Simulation summary

rhombohedral ordered PbSe₀.₅S₀.₅ (space group R3̄m), temperature: 600, bands: hse06, doping: 20 | Boltzmann transport at a constant relaxation time (r2SCAN's bands fitted to HSE06's, with spin-orbit coupling) | n-type Seebeck coefficient S (CRTA, n = 10²⁰ cm⁻³, T = 600 K) -98 μV/K | n-type conductivity mass at 600 K and a doping level of 10²⁰ cm⁻³ 0.18 m0 | complexity factor (n-type, 10²⁰ carriers/cm³, 600 K) 3.1 | power factor S²σ at optimal electron doping at 600 K for a relaxation time of 10 fs 15.1 μW/(cm K²) | maximum n-type power factor along the best axis at 600 K (τ = 10 fs) 15.2 μW/(cm K²) | n-type power factor anisotropy at 600 K (best-axis peak over worst-axis value at the same doping) 1.0
kochkarite (PbBi₄Te₇), temperature: 600, bands: hse06, doping: 20 | Boltzmann transport at a constant relaxation time (r2SCAN's bands fitted to HSE06's, with spin-orbit coupling) | n-type Seebeck coefficient S (CRTA, n = 10²⁰ cm⁻³, T = 600 K) -131 μV/K | n-type conductivity mass at 600 K and a doping level of 10²⁰ cm⁻³ 0.27 m0 | complexity factor (n-type, 10²⁰ carriers/cm³, 600 K) 3.0 | power factor S²σ at optimal electron doping at 600 K for a relaxation time of 10 fs 18.0 μW/(cm K²) | maximum n-type power factor along the best axis at 600 K (τ = 10 fs) 25.4 μW/(cm K²) | n-type power factor anisotropy at 600 K (best-axis peak over worst-axis value at the same doping) 8.5
chalcopyrite zinc silicon diarsenide, temperature: 600, bands: hse06, doping: 20 | Boltzmann transport at a constant relaxation time (r2SCAN's bands fitted to HSE06's, with spin-orbit coupling) | n-type Seebeck coefficient S (CRTA, n = 10²⁰ cm⁻³, T = 600 K) -211 μV/K | n-type conductivity mass at 600 K and a doping level of 10²⁰ cm⁻³ 0.37 m0 | complexity factor (n-type, 10²⁰ carriers/cm³, 600 K) 5.4 | power factor S²σ at optimal electron doping at 600 K for a relaxation time of 10 fs 58.0 μW/(cm K²) | maximum n-type power factor along the best axis at 600 K (τ = 10 fs) 58.6 μW/(cm K²) | n-type power factor anisotropy at 600 K (best-axis peak over worst-axis value at the same doping) 1.0
Bi2SnTe4 (space group R-3m), temperature: 600, bands: hse06, doping: 20 | Boltzmann transport at a constant relaxation time (r2SCAN's bands fitted to HSE06's, with spin-orbit coupling) | n-type Seebeck coefficient S (CRTA, n = 10²⁰ cm⁻³, T = 600 K) -90 μV/K | n-type conductivity mass at 600 K and a doping level of 10²⁰ cm⁻³ 0.38 m0 | complexity factor (n-type, 10²⁰ carriers/cm³, 600 K) 1.1 | constant-relaxation-time thermoelectric power for 10²⁰ holes/cm³ at 600 K 183 μV/K | conductivity effective mass at a hole concentration of 10²⁰ cm⁻³ and 600 K 0.25 m0 | complexity factor Nv*K* at a hole doping level of 10²⁰ cm⁻³ and T = 600 K 8.5